{"compound": "α-V2O5", "space_group": "Pmmn", "system": "(010) surface, 11.6 Å film", "method": "PBE+U", "remark": "doubtful: it includes the strain energy of another functional's geometry", "surface energy [J/m²]": 0.5}
{"compound": "wurtzite CdSe", "space_group": "P63mc", "system": "(10-10) surface, 14.9 Å film", "method": "PET-MAD-S 1.6 (machine-learned potential)", "surface energy [J/m²]": 0.3}
{"compound": "příbramite (copper antimony diselenide)", "space_group": "#62", "system": "(010)-oriented surface, 4.0 Å film", "method": "SevenNet-l3i5 (machine-learned potential)", "surface energy [J/m²]": 0.1}
{"compound": "Tl2SnCl6 (thallium hexachlorostannate)", "space_group": "#225", "system": "(111)-oriented surface, 5.9 Å film", "method": "LDA", "surface energy [J/m²]": 0.1}
{"compound": "TaNbN", "space_group": "#129", "system": "(100)-oriented surface, 6.2 Å film", "method": "MACE-MPA-0 (machine-learned potential)", "surface energy [J/m²]": 2.0}
{"compound": "NbWCr2N2", "space_group": "#129", "system": "(100)-oriented surface, 6.0 Å film", "method": "r2SCAN", "remark": "doubtful: it includes the strain energy of another functional's geometry", "surface energy [J/m²]": 3.2}
{"compound": "theta-tantalum mononitride", "system": "(11-20)-oriented surface, 10.2 Å film", "method": "PBE", "remark": "doubtful: it includes the strain energy of another functional's geometry", "surface energy [J/m²]": 3.4}
{"compound": "Ti2GeSi3", "space_group": "C2", "system": "(100) surface, 6.3 Å film", "method": "r2SCAN", "remark": "doubtful: it includes the strain energy of another functional's geometry", "surface energy [J/m²]": 1.8}
{"compound": "MoFe2B4", "space_group": "Immm", "system": "(001) surface, 18.9 Å film", "method": "PBE", "surface energy [J/m²]": 2.3}
{"compound": "monoclinic InGaO3", "space_group": "C2/m", "system": "(100) surface, 6.5 Å film", "method": "revPBE+D3(BJ)", "remark": "doubtful: it includes the strain energy of another functional's geometry", "surface energy [J/m²]": 0.7}
{"compound": "ScAlN2", "space_group": "#123", "system": "(110)-oriented surface, 10.7 Å film", "method": "WC", "remark": "doubtful: it includes the strain energy of another functional's geometry", "surface energy [J/m²]": 1.1}
{"compound": "ZnHgSTe", "space_group": "#156", "system": "(11-20)-oriented surface, 8.6 Å film", "method": "PBEsol+D3", "remark": "doubtful: it includes the strain energy of another functional's geometry", "surface energy [J/m²]": 0.4}
{"compound": "InGaPSb", "space_group": "#156", "system": "(11-20)-oriented surface, 8.4 Å film", "method": "PBEsol", "surface energy [J/m²]": 0.2}
{"compound": "ZrTiO4 (zirconium titanate)", "space_group": "#4", "system": "(001)-oriented surface, 15.4 Å film", "method": "PBE", "surface energy [J/m²]": 2.1}
{"compound": "CaF2 (calcium fluoride)", "space_group": "#225", "system": "(111)-oriented surface, 12.6 Å film", "experiment": "surface energy 0.45 J/m² (single crystal, (111) face, low temperature, cleavage)", "method": "r2SCAN", "surface energy [J/m²]": 0.5}
{"compound": "Ga2AlAs3", "space_group": "#156", "system": "(11-20)-oriented surface, 10.2 Å film", "method": "PBE+D3", "remark": "doubtful: it includes the strain energy of another functional's geometry", "surface energy [J/m²]": 0.8}
{"compound": "YSc2AlN4", "space_group": "R3m", "system": "(11-20) surface, 6.4 Å film", "method": "PBE", "surface energy [J/m²]": 1.9}
{"compound": "body-centered tetragonal indium", "system": "(001)-oriented surface, 6.7 Å film", "experiment": "In (I4/mmm): mean surface energy 0.63 J/m² (generally measured just below melting point)", "method": "WC", "remark": "doubtful: it includes the strain energy of another functional's geometry", "surface energy [J/m²]": 0.5}
{"compound": "ZrTa2C3", "space_group": "Immm", "system": "(001) surface, 14.5 Å film", "method": "r2SCAN", "remark": "doubtful: it includes the strain energy of another functional's geometry", "surface energy [J/m²]": 3.9}
{"compound": "GaAl2", "space_group": "#139", "system": "(001)-oriented surface, 11.7 Å film", "method": "PBE", "surface energy [J/m²]": 0.9}
{"compound": "ZrTi5N6", "space_group": "#12", "system": "(100)-oriented surface, 6.4 Å film", "method": "vdW-DF-C09", "remark": "doubtful: it includes the strain energy of another functional's geometry", "surface energy [J/m²]": 2.0}
{"compound": "BaCaSi4", "space_group": "#20", "system": "(110)-oriented surface, 13.0 Å film", "method": "PBE", "remark": "doubtful: it includes the strain energy of another functional's geometry", "surface energy [J/m²]": 0.7}
{"compound": "BaNCSCl", "space_group": "#11", "system": "(010)-oriented surface, 9.3 Å film", "method": "r2SCAN", "surface energy [J/m²]": 0.3}
{"compound": "Pb2SnS2Te", "space_group": "#156", "system": "(11-20)-oriented surface, 6.5 Å film", "method": "PET-MAD-S 1.6 (machine-learned potential)", "surface energy [J/m²]": 0.5}
{"compound": "Sc3Al2N5", "space_group": "#12", "system": "(100)-oriented surface, 4.4 Å film", "method": "PBE", "remark": "doubtful: it includes the strain energy of another functional's geometry", "surface energy [J/m²]": 3.2}
{"compound": "IrCoSi2", "space_group": "#4", "system": "(001)-oriented surface, 13.7 Å film", "method": "SevenNet-l3i5 (machine-learned potential)", "surface energy [J/m²]": 1.2}
{"compound": "GeSiO4", "space_group": "#13", "system": "(001)-oriented surface, 9.3 Å film", "method": "r2SCAN", "remark": "doubtful: it includes the strain energy of another functional's geometry", "surface energy [J/m²]": 1.5}
{"compound": "CaMnSi", "space_group": "#129", "system": "(100)-oriented surface, 9.8 Å film", "method": "LDA", "remark": "doubtful: it includes the strain energy of another functional's geometry", "surface energy [J/m²]": 1.5}
{"compound": "L12 ScIr3", "space_group": "Pm-3m", "system": "(111) surface, 11.2 Å film", "method": "r2SCAN", "remark": "doubtful: it includes the strain energy of another functional's geometry", "surface energy [J/m²]": 2.2}
{"compound": "Mg3ZnSe4", "space_group": "#166", "system": "(11-20)-oriented surface, 5.7 Å film", "method": "PET-MAD-S 1.6 (machine-learned potential)", "surface energy [J/m²]": 0.9}
{"compound": "Hg2Zn2S3Se", "space_group": "#156", "system": "(11-20)-oriented surface, 6.1 Å film", "method": "PET-MAD-S 1.6 (machine-learned potential)", "surface energy [J/m²]": 0.3}
{"compound": "Cs3K2Cl5", "space_group": "#123", "system": "(110)-oriented surface, 11.5 Å film", "method": "PET-OMat-S (machine-learned potential)", "surface energy [J/m²]": 0.1}